Formula & Space group & System & Functional & Remark & Result \\
\hline
CsNa2TaSe3O & Cm, monoclinic & - & DFT-r2SCAN & - & electron effective mass 1.53 m₀ \\
SrTiIrAl & F-43m, cubic & - & DFT (LDA) & - & calculated lowest direct bandgap 0.604 eV \\
BaZrTi2O7 & C2, monoclinic & - & DFT (LDA) & - & calculated band gap 3.77 eV \\
Cu7Sn & Fm-3m, cubic & - & r2SCAN-L & - & heat of formation 0.06 eV per atom \\
C4H4N8O2 & P21/c & at 4.5 GPa & rVV10 & without LO-TO splitting & top zone-centre optical mode 3245 cm-1 \\
Li3NbS3Se & R3m & - & DFT-PBEsol & - & Hill-averaged shear modulus G_H 6.15 GPa; Young's modulus E in the Hill approximation 15.60 GPa; single-crystal elastic constant C11 19.66 GPa; single-crystal elastic constant C12 5.31 GPa; single-crystal elastic constant C13 8.90 GPa \\
C4Cl3CoO4Pb & R3, rhombohedral & - & HSE06+D3 & - & volumetric mass density 2.891 g/cm3; nearest-neighbor distance averaged over all atoms 1.585 Å; lattice parameter a 10.12 Å; unit-cell parameter c 9.414 Å; mean Pb-site bond distance (CN = 4) 2.471 Å \\
CaPbP2O8 & C2/c, monoclinic & using the CaGeP2O8 cell parameters & DFT-PBEsol & - & calculated band gap 2.26 eV \\
RuZn7 & Fm-3m, cubic & - & PET-OMat-S (machine-learned potential) & - & B_0 100 GPa \\
NaAuTe2 & C2/m, monoclinic & - & DFT-r2SCAN & - & DOS near E_F (about ±0.2 eV) 0.161 states/eV per atom; mean Fermi velocity ⟨v_F⟩ 8.440 10⁵ m/s \\
AuTaCl6 & R-3, rhombohedral & - & SevenNet-0 (machine-learned potential) & without LO-TO splitting & top zone-centre optical mode 359 cm-1 \\
Ti2P & Pnma & - & MS0 & - & heat of formation -1.09 eV per atom \\
Nb4Ga3 & P6/mmm & -0.5% uniaxial strain along [1-100] & DFT-r2SCAN & - & DOS near E_F (about ±0.2 eV) 0.757 states/eV per atom; E(ε) − E(0) 0.329 meV/atom; uniaxial tensile stress (negative in compression) -1.002 GPa \\
ordered SnS0.2Te0.8 & C2/m, monoclinic & - & PET-MAD-S 1.6 (machine-learned potential) & - & heat of formation -0.29 eV per atom \\
W3In & P4/mmm & - & HISS & - & DOS near E_F (about ±0.2 eV) 0.416 states/eV per atom; Hill-averaged shear modulus G_H 106.4 GPa; Young's modulus E in the Hill approximation 273.9 GPa; single-crystal elastic constant C11 317.3 GPa; single-crystal elastic constant C12 213.7 GPa; single-crystal elastic constant C13 150.8 GPa \\
SnGe2C3Si2 & P1, triclinic & -1.2% equibiaxial strain in (001) & DFT-r2SCAN & - & calculated lowest direct bandgap 0.262 eV \\
Hg2Zn2Se3Te & C2, monoclinic & - & DFT-r2SCAN & - & directionally averaged hole effective mass (harmonic mean) 0.106 m₀ \\
RuNiAg2Al6 & Amm2, orthorhombic & - & HISS & - & DOS near E_F (about ±0.2 eV) 0.259 states/eV per atom \\
Ge3Bi2Te6 & R3m, rhombohedral & - & r2SCAN+rVV10 & - & DOS near E_F (about ±0.4 eV) 0.248 states/eV per atom \\
CaInSn & P63/mmc, hexagonal & at a pressure of 2 GPa & MACE-MPA-0 (machine-learned potential) & - & cell volume per atom 27.0 Å^3/atom \\
Ag2Cu2Al & Imm2, orthorhombic & -3% uniaxial strain parallel to [100] & SG4 & - & DOS near E_F (about ±0.2 eV) 0.271 states/eV per atom \\
cesium tin triiodide (CsSnI3) & Cmcm, orthorhombic & - & DFT-PBEsol & - & heat of formation -1.12 eV per atom \\
SNAS (Sr3Al3Si2NbO14) & - & - & DFT-PBEsol & - & lowest optical-branch frequency at the BZ center (negative for an imaginary mode) 78.12 cm-1; direction-averaged optical dielectric constant 3.347; n_∞ (orientational average) 1.829; birefringence (n_e − n_o) 0.051 \\
tetragonal scheelite bismuth orthovanadate & I41/a, tetragonal & -2% uniaxial strain parallel to [001] & DFT-r2SCAN & - & calculated lowest direct bandgap 2.455 eV \\
CsPtF6 & R-3m, rhombohedral & -1% uniaxial strain parallel to [1-100] & v2-sregTM & - & DOS near E_F (about ±0.2 eV) 1.618 states/eV per atom \\
Pb3HgS4 & P4/mmm & - & PET-MAD-S 1.6 (machine-learned potential) & - & Hill-averaged shear modulus G_H 25.30 GPa; Young's modulus E in the Hill approximation 66.29 GPa; single-crystal elastic constant C11 87.19 GPa; single-crystal elastic constant C12 49.47 GPa; single-crystal elastic constant C13 34.84 GPa; single-crystal elastic constant C33 110.8 GPa \\
manganese gallium selenide (MnGa2Se4) & I-4, tetragonal & +0.5% uniaxial strain parallel to [001] & DFT-HSE06 & - & photon energy at which the absorption coefficient reaches 10 μm⁻¹ 3.617 eV; spectral reflectance at 589 nm 19.54 %; index of refraction n for 589 nm light 2.584; Im(ñ) at 589 nm 0.000; index of refraction n for 193 nm light 2.449; Im(ñ) at 193 nm 1.737 \\
Sc6MgZnN2 & R32, rhombohedral & - & AM05 & doubtful: it includes the strain energy of another functional's geometry & heat of formation -1.01 eV per atom \\
LaNiNb2O7I & P4/mmm & - & MACE-MPA-0 (machine-learned potential) & without LO-TO splitting & top zone-centre optical mode 959 cm-1 \\
Cu6BiSbSe8 & Amm2, orthorhombic & +3.6% equibiaxial strain in (001) & DFT-r2SCAN & doubtful: the average over energy may be far from the value at the Fermi level itself, and can even change the other way & DOS near E_F (about ±0.4 eV) 0.563 states/eV per atom \\
Ta4TiNbFe2 & P4/mmm, tetragonal & - & DFT (LDA) & - & DOS near E_F (about ±0.2 eV) 0.736 states/eV per atom; spin polarization near the Fermi level 1.58 %; largest local magnetic moment (spin contribution) 0.494 μ_B; orbital magnetic moment of the most magnetic element 0.023 μ_B \\
ZrTiAs2Se2 & Imm2, orthorhombic & - & DFT-r2SCAN & - & lattice parameter a 3.593 Å; length of lattice vector b 5.160 Å; unit-cell parameter c 12.56 Å; volumetric mass density 6.372 g/cm3; nearest-neighbor distance averaged over all atoms 2.613 Å \\